First-principles data

* Sc2RuCo3 [R-3m]: PBEsol volume 13.6 Å³/atom
* AsSeCl [P3m1, #156], -1.5% biaxial strain in the (0001) plane: r2SCAN+D4 volume 23.6 Å³/atom
* Ni$_{2}$PdRuGe$_{2}$ [P4mm, #99]: LDA volume 12.8 Å³/atom
* WMg$_{3}$P$_{3}$ [Cmcm, #63]: HSE06 volume 18.3 Å³/atom
* La2AgF8 [C2/m]: optB88-vdW volume 16.2 Å³/atom
* CuF$_{3}$ [R$\bar{3}$c, #167]: r2SCAN volume 11.8 Å³/atom
* AlMo$_{2}$ [I4/mmm, #139]: LDA volume 14.9 Å³/atom
* Sn$_{3}$TiTe$_{8}$ [P2/m, #10]: rVV10 volume 32.3 Å³/atom
* CsLaTl2I6 [R3]: r2SCAN volume 52.5 Å³/atom
* InAgCu$_{4}$ [Cmmm, #65]: HISS+SOC volume 14.4 Å³/atom
* ordered Zr$_{0.5}$Ti$_{0.5}$B$_{2}$ [P6/mmm, #191], 1 + 1 superlattice: PET-OMat-S (machine-learned potential) volume 9.4 Å³/atom
* Zr$_{3}$MgN [Pm$\bar{3}$m, #221]: SevenNet-0 (machine-learned potential) volume 19.1 Å³/atom
* Mg$_{3}$Be$_{3}$S$_{5}$Te [P3m1, #156]: SCAN+rVV10 volume 19.6 Å³/atom
* ZnHgSSe [Pmm2, #25]: LDA volume 23.1 Å³/atom
* Mg$_{4}$SSe$_{2}$Te [Pmm2, #25]: PBEsol volume 26.8 Å³/atom
* Sn$_{2}$GeSiO$_{8}$ [Cmmm, #65]: PET-MAD-S 1.6+D3(BJ) (machine-learned potential) volume 10.2 Å³/atom